Simulation summary

Crystal	Space group	System	Functional	Mean distance to the closest neighbouring atom [angstrom]	z_max − z_min of the slab's atomic positions [angstrom]	Shortest nearest-neighbor distance [angstrom]
tetragonal In₂AlP₂Sb (100) surface	I4mm, No. 107	5.6-Å-thick slab	DFT-PBE	2.554	5.288	2.241
ThSi2-type barium digermanide (110) surface	I4₁/amd, No. 141	6.7-Å-thick slab	DFT-PBEsol	2.748	4.970	2.388